DFT results

According to PBEsol, a (11-20)-oriented trigonal InGaSb2 surface (P3m1, #156) (8.9 Å thick film) has an average distance from each atom to its closest neighbor of 2.682 Å, a distance between the top and bottom atomic planes of the slab of 7.546 Å and a minimum nearest-neighbour distance of 2.616 Å. According to r²SCAN, a (100)-oriented orthorhombic CaSb2 surface (Cmcm, #63) (4.6 Å thick film) (remark: doubtful: it includes the strain energy of another functional's geometry) has a surface energy of 0.55 J m⁻². According to PBE, a (001)-oriented tetragonal MgZnO2 surface (I41/amd, #141) (6.5 Å thick film) has a valence band maximum below the vacuum level of 4.56 eV. According to PET-OMat-S (machine-learned potential), orthorhombic Fe2PtPd (Pmmm, #47) has a bulk elastic modulus of 43 GPa.